{"compound": "Cu₂LaNi", "space_group": "R3m, no. 160", "method": "PET-OMat-S (machine-learned potential)", "volume [Å³ per atom]": 18.2}